silver at the Σ5 (001) twist grain boundary in face-centered cubic rhodium, one solute atom per 0.72 nm² by RPBE (remark: the same calculation in r2SCAN missed its lab check) => segregation energy from a substitutional site in bulk Rh (negative if bound) (most stable site) -0.67 eV